{"compound": "gas-phase ion-pair formation e⁻ + MoEtCl4 → MoCl4⁻ + C2H5⁺ + e⁻", "method": "ωB97M-V//ωB97X-D3(BJ)", "remark": "not checked against measurements; far from the other functionals", "thermochemical threshold energy at 0 K [eV]": 5.95}
{"compound": "bare amorphous InGaZnO4", "system": "Si atom (bonded to 3 Cl, and to O of the surface) of intact adsorbed SiHCl3, coverage 0.86 per nm²", "method": "r2SCAN ΔSCF on r2SCAN+rVV10 geometries", "remark": "its lab check passed, but had no case like this; one small patch, and a learned potential made the glass; partly dissociated, with a bond stretched by over 18%; at best metastable, as a reacted form is lower", "core-level Si 2p3/2 binding energy (from the vacuum level of the adsorbate-free surface, calibrated to one measured line) [eV]": 109.26}
{"compound": "α-quartz SiO2(0001) with 9.7 geminal silanols per nm²", "system": "etch step (*O)2Si(OH)2 + HF(g) → (*O)SiF(OH)2 + *OH (HF breaking the Si-O back bond, with a neighbouring group of the surface as the proton's relay), 1.44 nm² cell", "method": "transition-state theory on ωB97M-V//r2SCAN+rVV10", "remark": "r2SCAN+rVV10 missed its lab check on barriers; a higher saddle may lie on the way", "log10 of the rate of crossing the barrier in s⁻¹ (from the gas at 1 Torr, per free site, 25 °C)": -20.6, "log10 of the rate of crossing the barrier in s⁻¹ (from the gas at 1 Torr, per free site, 250 °C)": -10.9, "log10 of the rate of crossing the barrier in s⁻¹ (from the gas at 1 Torr, per free site, 600 °C)": -5.8, "log10 of the rate constant of crossing the barrier in s⁻¹ (from the adsorbed state, 25 °C)": -17.5, "log10 of the rate constant of crossing the barrier in s⁻¹ (from the adsorbed state, 250 °C)": -4.9, "log10 of the rate constant of crossing the barrier in s⁻¹ (from the adsorbed state, 600 °C)": 1.8}
{"compound": "a-InGaZnO (In:Ga:Zn = 1:1:2) with one O atom replaced by Cl", "system": "E_F at the CBM, chemical potentials referenced to ½Cl2 and ½O2", "method": "r2SCAN meta-GGA", "remark": "a learned potential made the glass; not checked against measurements; some of its traps are shallow in r2SCAN, and may ionise in a larger cell", "standard deviation over sites of the formation energy (charge -1) [eV]": 1.09}